Within r2SCAN+rVV10//rev-vdW-DF2, the H2O* + Cl* -> HCl* + OH* step on the Si-terminated CoSi2(111) slab (remark: the same calculation in rev-vdW-DF2 missed its lab check; a lower minimum lies just before the saddle; no saddle was found on the path; the top lies below the separated reactants or products) is found to have an activation energy along the proposed path, from separately adsorbed reactants of 0.36 eV.
the aqueous cleavage of the Si-O bond of Si-OH at a corner of the cage Si4O6, whose other corners bear H (a cluster model of SiO2) by H3PO4 (3 additional explicit H₂O, etchant at 1 mol L⁻¹, associative reaction path) was studied in PBE0-D3(BJ)/SMD//B3LYP-D4 (remark: this method missed its lab check), where its Gibbs free energy barrier at 25 °C (largest rise from the reactants or any preceding minimum) equals 50.0 kJ/mol and its decadic logarithm of the Eyring–Polanyi rate per bond in s⁻¹ at 25 °C with etchant at 1 mol dm⁻³ equals 4.0.
Within r2SCAN+rVV10, the etch step (*Si)SiH(OH)2 + HF(g) → *SiH + SiHF(OH)2(g) (HF breaking the last Si-Si back bond) on Si(111), with one H on each top Si atom (1.15 nm² cell) (remark: its k-points omit Γ, so the gap may be too wide) is found to have a slab LUMO energy vs. vacuum after reaction, with any gas-phase product removed of -3.62 eV.
one Mo atom on a free-standing trigonal-prismatic (1H) WS2 monolayer missing two adjacent S atoms from its upper face (adatom binding site reached from the lower side) was studied in r2SCAN+rVV10 (remark: this method missed its lab check), where its z coordinate relative to the sheet's mid-plane equals -3.02 angstrom.